Simulation summary

Crystal & Space group & Case & Functional & Remark & Result \\
\hline
hafnium chromium phosphide (HfCrP) & #189 & - & DFT (r2SCAN) & - & formation energy -0.89 eV atom⁻¹ \\
intermetallic V₂Pt₉Ag & #123 & neutral Va_Pt defect (site 3 of 4), 24 atoms per supercell, pure elements as reference & MACE-MPA-0 (machine-learned potential) & - & formation enthalpy 1.73 eV \\
intermetallic Au₄CuGa & #65 & (100) facet, thickness t = 8.3 Å & DFT (PBEsol) & doubtful & workfunction 4.91 eV \\
La2Ni4GaSi3 & P-4m2 & neutral Si vacancy (4-fold site), 30-atom cell & OFR2 & - & average DOS within approximately ±0.4 eV of the Fermi level 0.770 states/eV per atom \\
Ga₄BP₅ & #160 & - & PET-OMat-S (machine-learned potential) & - & lowest zone-center optical phonon frequency (negative if imaginary) 60.05 cm⁻¹ \\
tantalum telluride (TaTe₄) & #15 & Re_Ta defect, on 1 of 6 sublattice sites & DFT (PBEsol) & doubtful & substitution energy E_sub 2.04 eV \\
gold cobalt sulfide (AuCoS₂) & #166 & (101̄0) facet, thickness t = 3.8 Å & DFT (PBEsol) & doubtful & specific surface energy 0.91 J/m² \\
TiWCr2N2 & P4mm & (110) surface, 6.2 Å film & DFT (PBEsol) & - & average DOS within approximately ±0.2 eV of the Fermi level 0.650 states/eV per atom \\
HgZnSeTe & #31 & - & hybrid DFT (HSE06) & - & theoretical minimum direct band gap 0.550 eV \\
intermetallic Nb₄Mo₅ & #139 & Hf_Nb defect, on 1 of 12 sublattice sites & optB86b-vdW & - & average DOS within approximately ±0.4 eV of the Fermi level 0.646 states/eV per atom \\
magnesium cadmium zinc sulfide (MgCd₂Zn₂S₅) & #8 & (010) facet, thickness t = 5.9 Å & HISS+SOC & doubtful: it includes the strain energy of another functional's geometry & specific surface energy 0.54 J/m² \\
indium gallium aluminum nitride (In₃GaAl₄N₈) & #156 & - & HISS & - & theoretical largest spacing between adjacent energy levels near the Fermi level 1.965 eV; theoretical HOMO-LUMO energy gap ΔE_HL 1.965 eV \\